Computed values

compound  symmetry  case  theory  result
Al2AsSb  P-4m2  +2% uniaxial strain along [110], other dimensions held  GGA-PBE  minimum optical phonon frequency ω_min at the Γ point (imaginary modes negative) 82.38 1/cm
Cd2SeTe  R3m  -2% biaxial strain in the (0001) plane  revPBE+D3(BJ)  minimum optical phonon frequency ω_min at the Γ point (imaginary modes negative) 20.29 1/cm
AlBNSb  P-6m2  -  LDA  minimum optical phonon frequency ω_min at the Γ point (imaginary modes negative) -234.7 1/cm
cubic perovskite barium titanate  -  -  GGA-PBEsol  minimum optical phonon frequency ω_min at the Γ point (imaginary modes negative) -197.3 1/cm
Li4InGe  P-6m2  -  PET-MAD-S 1.6 (machine-learned potential)  minimum optical phonon frequency ω_min at the Γ point (imaginary modes negative) -100.4 1/cm
wurtzite CdS  P63mc  -  MACE-MPA-0 (machine-learned potential)  minimum optical phonon frequency ω_min at the Γ point (imaginary modes negative) 40.02 1/cm
hexagonal-diamond germanium  P63/mmc  -1% uniaxial strain along [11-20]  LDA  minimum optical phonon frequency ω_min at the Γ point (imaginary modes negative) 52.16 1/cm
YGa4AlN6  Cm  -  GGA-PBE  minimum optical phonon frequency ω_min at the Γ point (imaginary modes negative) 136.7 1/cm; ε∞ (isotropic average) 5.985; long-wavelength refractive index n∞ averaged over polarisation directions 2.446
HfO2  -  sheet  GGA-PBE  minimum optical phonon frequency ω_min at the Γ point (imaginary modes negative) 272.5 1/cm
L12 Ag3Au  Pm-3m  -  GGA-PBE  minimum optical phonon frequency ω_min at the Γ point (imaginary modes negative) 92.66 1/cm
SiSSe  P3m1  -  PBE+D3(BJ)  minimum optical phonon frequency ω_min at the Γ point (imaginary modes negative) 177.6 1/cm
hexagonal close-packed rhodium  -  -  GFN1-xTB (tight binding)  minimum optical phonon frequency ω_min at the Γ point (imaginary modes negative) 90.45 1/cm